At the rev-vdW-DF2 level, the band of the wag of CH2 bonded to C and Ru (mixed with the bend of OH bonded to Si; the lower in wavenumber of 2 such; one mode per cell) at the reacting site after the step O-H* + Ru(EtCp)(dmpd) → O-Ru(dmpd)* + EtCpH (dmpd = 2,4-dimethylpentadienyl) on α-cristobalite SiO2(101) with 4.9 single silanols per nm² (1.6 nm² cell) (remark: such values missed their lab check in r2SCAN+rVV10; the product may have lower forms) shows an ω_harm of 983 cm-1.